First-principles data

When an unsupported (112) nanosheet comprising 8 cationic layers of t-ZrO2 (P42/nmc) (orientation given for a 3.6 × 3.6 × 5.2 Å bulk cell, each surface carrying 5 adsorbed H2O per 37 Å²) is calculated with LDA on r2SCAN+rVV10 geometries (remark: the same calculation in r2SCAN+rVV10 missed its lab check; it may have no barrier to the lower form; only metastable), the surface energy (mean of both faces, relative to the crystal and free H2O at 0 K) is -1.39 J/m2 and the energy change from the bare film (per H2O taken up, negative if favorable) is -1.471 eV.
When the 8-cation-layer α-Al2O3(0001) slab (corundum, R-3c) in vacuum (Miller indices refer to a 4.8 × 4.8 × 13.0 Å cell, 1 O per 20 Å² cell on each surface replaced by 2 Cl each) is calculated with one-shot HSE06 on r2SCAN+rVV10 orbitals and geometries (remark: not checked against measurements), the surface energy (mean of both faces, relative to the crystal and free HCl and H2O at 0 K) is 1.47 J/m2, the energy relative to the bulk α (corundum, R-3c) phase and free HCl and H2O at 0 K is 224.2 meV per cation, the energy change from the bare film (per O replaced by 2 Cl, taking up HCl and giving off H2O, negative if favorable) is -0.333 eV and the change in ionisation energy from the bare film (from the bulk band edge, mean of both faces) is 3.28 eV.